Simulation summary

MnAg4ZnAl2 (P4/mmm, #123) by r²SCAN → calculated band gap 0.0 eV
B2 CoAl by HSE → calculated band gap 0.0 eV; vs experimental value: band gap 0 eV (metallic, no gap)